Computed values

## monoclinic As2Se3 (space group P21/c), interstitial Cu
DD-RSH-CAM results
remark: a lower state may be missing; a charge may not be stable; this method missed its lab check on levels
zero phonon line (electron capture at charge +2): 1.92 eV
relaxation energy (electron capture at charge +2): 0.22 eV
emission peak if radiative (electron capture at charge +2): 1.70 eV
emission width at 300 K (electron capture at charge +2): 0.26 eV

## Si2ON2 (space group Cmc2_1), Ru substituting for Si
r²SCAN with HSE06 band edges results
zero phonon line (hole capture at charge -1): 3.76 eV
relaxation energy (hole capture at charge -1): 1.15 eV
mean phonon energy (hole capture at charge -1): 77 meV
lower bound on the Huang Rhys factor (hole capture at charge -1): 14.9
classical barrier to nonradiative capture (hole capture at charge -1): 1.49 eV
emission width at 300 K (hole capture at charge -1): 0.74 eV

## wurtzite GaN, Cu substituting for Ga
r²SCAN with HSE06 band edges results
remark: this method missed its lab check on levels
zero phonon line (electron capture at charge 0): 1.71 eV
relaxation energy (electron capture at charge 0): 0.37 eV
mean phonon energy (electron capture at charge 0): 68 meV
lower bound on the Huang Rhys factor (electron capture at charge 0): 5.4
classical barrier to nonradiative capture (electron capture at charge 0): 1.23 eV
emission width at 300 K (electron capture at charge 0): 0.40 eV

## ordered In0.125Al0.875N (space group Cm), Ca substituting for In, atomically ordered alloy
DD-RSH-CAM results
remark: a lower state may be missing; this method missed its lab check on levels
zero phonon line (electron capture at charge 0): 3.45 eV
relaxation energy (electron capture at charge 0): 0.84 eV
mean phonon energy (electron capture at charge 0): 71 meV
lower bound on the Huang Rhys factor (electron capture at charge 0): 11.8
classical barrier to nonradiative capture (electron capture at charge 0): 2.05 eV
emission peak if radiative (electron capture at charge 0): 2.62 eV

## cubic La2O3, Ge substituting for La, site 8a, first coordination shell 6 × O, average site–O distance 2.45 Å
r²SCAN with HSE06 band edges results
remark: this method missed its lab check on levels
zero phonon line (electron capture at charge 0): 2.48 eV
relaxation energy (electron capture at charge 0): 1.19 eV
mean phonon energy (electron capture at charge 0): 59 meV
lower bound on the Huang Rhys factor (electron capture at charge 0): 20.3
classical barrier to nonradiative capture (electron capture at charge 0): 0.35 eV
emission width at 300 K (electron capture at charge 0): 0.69 eV

## 2H-MoS2 (space group P63/mmc), Er on Mo's site
r²SCAN+rVV10 with HSE06 band edges results
remark: the carriers may be the host's own; this method missed its lab check on levels
zero phonon line (electron capture at charge 0): 1.31 eV
relaxation energy (electron capture at charge 0): 0.01 eV
emission width at 300 K (electron capture at charge 0): 0.06 eV

## α-GeTe (space group R3m), B in an interstitial position
HSE06 hybrid DFT results
remark: a lower state may be missing; a charge may not be stable; this method missed its lab check on levels
zero phonon line (hole capture at charge -3): 0.43 eV
relaxation energy (hole capture at charge -3): 0.12 eV
mean phonon energy (hole capture at charge -3): 16 meV
lower bound on the Huang Rhys factor (hole capture at charge -3): 7.7
classical barrier to nonradiative capture (hole capture at charge -3): 0.19 eV
emission peak if radiative (hole capture at charge -3): 0.31 eV

## cubic BAs, Hf substituting for B
DD-RSH-CAM results
remark: a charge may not be stable; this method missed its lab check on levels
zero phonon line (hole capture at charge 0): 1.37 eV
relaxation energy (hole capture at charge 0): 0.40 eV
mean phonon energy (hole capture at charge 0): 23 meV
lower bound on the Huang Rhys factor (hole capture at charge 0): 17.9
classical barrier to nonradiative capture (hole capture at charge 0): 0.58 eV
emission peak if radiative (hole capture at charge 0): 0.97 eV

## rutile SnO2, Re substituting for Sn
HSE06 hybrid DFT results
zero phonon line (hole capture at charge +1): 1.76 eV
relaxation energy (hole capture at charge +1): 0.78 eV
mean phonon energy (hole capture at charge +1): 86 meV
lower bound on the Huang Rhys factor (hole capture at charge +1): 9.0
classical barrier to nonradiative capture (hole capture at charge +1): 0.31 eV
emission peak if radiative (hole capture at charge +1): 0.98 eV

## zinc-blende AlAs (space group F-43m), interstitial Si
r²SCAN with HSE06 band edges results
remark: a lower state may be missing; a charge may not be stable
zero phonon line (hole capture at charge +1): 1.25 eV
relaxation energy (hole capture at charge +1): 0.36 eV
mean phonon energy (hole capture at charge +1): 29 meV
lower bound on the Huang Rhys factor (hole capture at charge +1): 12.4
classical barrier to nonradiative capture (hole capture at charge +1): 0.55 eV
emission width at 300 K (hole capture at charge +1): 0.34 eV

## 4H-SiC, Ru in an interstitial position
HSE06 hybrid DFT results
remark: a lower state may be missing; this method missed its lab check on levels
zero phonon line (hole capture at charge +1): 2.10 eV
relaxation energy (hole capture at charge +1): 0.36 eV
mean phonon energy (hole capture at charge +1): 94 meV
lower bound on the Huang Rhys factor (hole capture at charge +1): 3.8
classical barrier to nonradiative capture (hole capture at charge +1): 2.11 eV
emission peak if radiative (hole capture at charge +1): 1.74 eV

## alpha-Al2O3 (space group R-3c), Cr on Al's site
r²SCAN with HSE06 band edges results
remark: this method missed its lab check on levels
zero phonon line (electron capture at charge +1): 6.14 eV
relaxation energy (electron capture at charge +1): 1.10 eV
mean phonon energy (electron capture at charge +1): 94 meV
lower bound on the Huang Rhys factor (electron capture at charge +1): 11.7
classical barrier to nonradiative capture (electron capture at charge +1): 5.80 eV
emission width at 300 K (electron capture at charge +1): 0.78 eV

## zinc-blende InP (space group F-43m), C substituting for In
r²SCAN+rVV10 with HSE06 band edges results
remark: this method missed its lab check on levels
zero phonon line (hole capture at charge 0): 0.87 eV

## 2H-MoSe2, Ru in an interstitial position
HSE06 hybrid DFT results
remark: a lower state may be missing; a charge may not be stable; this method missed its lab check on levels
zero phonon line (electron capture at charge +1): 0.82 eV
relaxation energy (electron capture at charge +1): 0.09 eV
mean phonon energy (electron capture at charge +1): 26 meV
lower bound on the Huang Rhys factor (electron capture at charge +1): 3.4
classical barrier to nonradiative capture (electron capture at charge +1): 1.46 eV
emission peak if radiative (electron capture at charge +1): 0.73 eV

## ordered In0.75Al0.25As (space group P-43m), Fe substituting for Al, atomically ordered alloy
HSE06 hybrid DFT results
remark: this method missed its lab check on levels
zero phonon line (electron capture at charge 0): 0.58 eV
relaxation energy (electron capture at charge 0): 0.12 eV
emission peak if radiative (electron capture at charge 0): 0.46 eV
emission width at 300 K (electron capture at charge 0): 0.18 eV

## tetragonal PbTiO3, Al in an interstitial position
DD-RSH-CAM results
remark: a lower state may be missing; this method missed its lab check on levels
zero phonon line (hole capture at charge +2): 2.55 eV
relaxation energy (hole capture at charge +2): 1.21 eV
mean phonon energy (hole capture at charge +2): 79 meV
lower bound on the Huang Rhys factor (hole capture at charge +2): 15.3
classical barrier to nonradiative capture (hole capture at charge +2): 0.37 eV
emission peak if radiative (hole capture at charge +2): 1.34 eV

## Al7BN8 (space group Cm), Y on Al's site, an ordered alloy, on the 4b site with 4 N neighbours at a mean 1.90 Å
r²SCAN with HSE06 band edges results
zero phonon line (electron capture at charge +2): 3.84 eV
relaxation energy (electron capture at charge +2): 3.12 eV
mean phonon energy (electron capture at charge +2): 40 meV
lower bound on the Huang Rhys factor (electron capture at charge +2): 77.3
classical barrier to nonradiative capture (electron capture at charge +2): 0.04 eV

## 2H-WS2 (space group P6_3/mmc), In substituting for W
HSE06 hybrid DFT results
remark: not checked against measurements
zero phonon line (electron capture at charge 0): 1.20 eV
relaxation energy (electron capture at charge 0): 0.06 eV
emission peak if radiative (electron capture at charge 0): 1.14 eV
emission width at 300 K (electron capture at charge 0): 0.13 eV

## HfO2 (space group P42/nmc), interstitial W
r²SCAN with HSE06 band edges results
remark: a lower state may be missing
zero phonon line (hole capture at charge +3): 3.21 eV
relaxation energy (hole capture at charge +3): 1.50 eV
mean phonon energy (hole capture at charge +3): 50 meV
lower bound on the Huang Rhys factor (hole capture at charge +3): 29.8
classical barrier to nonradiative capture (hole capture at charge +3): 0.49 eV
emission width at 300 K (hole capture at charge +3): 0.75 eV

## cubic ZnTe, Hf substituting for Zn
HSE06 hybrid DFT results
zero phonon line (electron capture at charge +2): 1.37 eV
relaxation energy (electron capture at charge +2): 0.16 eV
mean phonon energy (electron capture at charge +2): 20 meV
lower bound on the Huang Rhys factor (electron capture at charge +2): 8.0
classical barrier to nonradiative capture (electron capture at charge +2): 2.37 eV
emission peak if radiative (electron capture at charge +2): 1.22 eV

## beta-Si3N4 (space group P6_3/m), Nb substituting for Si
r²SCAN with HSE06 band edges results
remark: this method missed its lab check on levels
zero phonon line (electron capture at charge +1): 3.03 eV
relaxation energy (electron capture at charge +1): 0.64 eV
mean phonon energy (electron capture at charge +1): 107 meV
lower bound on the Huang Rhys factor (electron capture at charge +1): 6.0
classical barrier to nonradiative capture (electron capture at charge +1): 2.20 eV
emission width at 300 K (electron capture at charge +1): 0.63 eV

## α-AlF3 (space group R-3c), interstitial Co
r²SCAN with HSE06 band edges results
remark: a lower state may be missing; an unsure finite-size correction
zero phonon line (electron capture at charge +2): 5.27 eV
relaxation energy (electron capture at charge +2): 1.51 eV
mean phonon energy (electron capture at charge +2): 68 meV
lower bound on the Huang Rhys factor (electron capture at charge +2): 22.1
classical barrier to nonradiative capture (electron capture at charge +2): 2.34 eV
emission width at 300 K (electron capture at charge +2): 0.81 eV

## zircon-type ZrSiO4, F substituting for O
r²SCAN with HSE06 band edges + a polaron self-interaction correction results
remark: a charge may not be stable; this method missed its lab check on levels
zero phonon line (hole capture at charge 0): 5.28 eV
relaxation energy (hole capture at charge 0): 0.82 eV
mean phonon energy (hole capture at charge 0): 92 meV
lower bound on the Huang Rhys factor (hole capture at charge 0): 8.9
classical barrier to nonradiative capture (hole capture at charge 0): 6.12 eV
emission width at 300 K (hole capture at charge 0): 0.66 eV

## rutile MgF2 (space group P4_2/mnm), Sc substituting for Mg
DD-RSH-CAM results
remark: this method missed its lab check on levels
zero phonon line (hole capture at charge 0): 10.96 eV
relaxation energy (hole capture at charge 0): 1.91 eV
mean phonon energy (hole capture at charge 0): 61 meV
lower bound on the Huang Rhys factor (hole capture at charge 0): 31.4
classical barrier to nonradiative capture (hole capture at charge 0): 10.71 eV
emission peak if radiative (hole capture at charge 0): 9.05 eV